Computed values

optB88-vdW predicts that Co₂NiMn [#99] has a calculated band gap Eg of 0.0 eV. DFT (PBEsol) predicts that InSc₆YN₈ [#12] has a me* of 0.25 m0. LAK gives Zr₃CN [#161] a formation energy from the elements of -1.1 eV per atom. DFT (PBEsol) gives defect chalcopyrite cadmium gallium telluride (+2% biaxial strain in the (100) plane) a calculated band gap Eg of 1.0 eV.